When Al substituting for Fe in FePt2Ni (space group P4mm) (1 in 8) is calculated with r2SCAN, the atomic volume change ΔΩ/Ω_0 is 0.186 %.
We ran r2SCAN on F substituting for C (site 1 of 8) in 24R-SiC (space group R3m) (12.5% F) and found that its atomic volume change ΔΩ/Ω_0 is 10.45 %.
We ran PBEsol on vanadium on the La site in rhombohedral perovskite CuLaO₃ (sublattice concentration 1/8) and found that its atomic volume change ΔΩ/Ω_0 is 0.343 %.
When an Al_Tl center in Cl₆PdTl₂ (space group Fm3̄m) (sublattice concentration 1/8) is calculated with PBEsol, the atomic volume change ΔΩ/Ω_0 is 8.144 %.
We ran r2SCAN on an Ag_In center in InPd₂Zr₃ (space group P4/mmm) (sublattice concentration 1/4) and found that its atomic volume change ΔΩ/Ω_0 is -0.814 %.
When a Ge_Al center in Al₂NiO₄ spinel (sublattice concentration 1/16) is calculated with r2SCAN (remark: doubtful: the cells may be in different spin or electronic states, so their differences needn't come from the stated change), the atomic volume change ΔΩ/Ω_0 is 1.239 %.
When a Pt_Ag center in Ag₂AlBiS₄ (space group Pmn2₁) (sublattice concentration 1/8) is calculated with r2SCAN, the atomic volume change ΔΩ/Ω_0 is -2.840 %.
We ran r2SCAN+D3(BJ) on a B_Te center (6-fold site) in rhombohedral As₂Te₃ (sublattice concentration 1/21) and found that its atomic volume change ΔΩ/Ω_0 is -1.254 %.
We ran r2SCAN on a Sb_Ge center (8-fold site) in Ca₂Ge₃Pd₄Sc (space group P4̄m2) (16.7% Sb substitution) and found that its atomic volume change ΔΩ/Ω_0 is 1.980 %.
When Hg substituting for Ag (site 1 of 3) in CsAg3F6 (space group P1) (1 in 9) is calculated with r2SCAN (remark: doubtful: the cells may be in different spin or electronic states, so their differences needn't come from the stated change), the atomic volume change ΔΩ/Ω_0 is 2.968 %.
When a Sr_K center in cubic perovskite F₃FeK (sublattice concentration 1/8) is calculated with r2SCAN (remark: doubtful: the cells may be in different spin or electronic states, so their differences needn't come from the stated change), the atomic volume change ΔΩ/Ω_0 is 1.956 %.
We ran r2SCAN on Sb substituting for Fe in L12 Fe3Pt (space group Pm-3m) (1 in 24) (remark: doubtful: the cells may differ in a second way, such as a distortion that only some of them made, so their differences needn't come from the stated change) and found that its atomic volume change ΔΩ/Ω_0 is 2.133 %.